{"formula": "adsorbate-free Cu(111)", "case": "surface Cu atom (bonded to 9 Cu, and to 2 Si of the adsorbate; 0.1 Å above the adsorbate-free surface's top heavy atom) beside intact adsorbed Si2H6, adsorbed at an areal density of 1.14/nm²", "xc": "r²SCAN ΔSCF on r²SCAN+rVV10 geometries", "remark": "its lab check passed, but had no case like this; partly dissociated, with a bond stretched by over 18%; at best metastable, as a reacted form is lower", "Cu 2p3/2 core-level binding energy (CLBE, Fermi-level reference, aligned to one measured peak) [eV]": 933.50, "ΔEB(Cu 2p3/2) relative to the substrate line [eV]": 0.70, "initial-state contribution to the substrate-referenced copper 2p3/2 binding-energy shift [eV]": 0.98, "screening component of the substrate-referenced copper 2p3/2 binding-energy shift [eV]": -0.28}